Within PET-OMat-S (machine-learned potential), RbCdSbBr3Cl3 (space group P1, #1) is found to have an E_f of -1.26 eV/atom.

The (1 0 0) surface plane of SrCu2As2 (space group P4/nmm, #129) (6.4 Å thick layer) was studied in PBEsol, where its surface energy equals 0.84 J/m².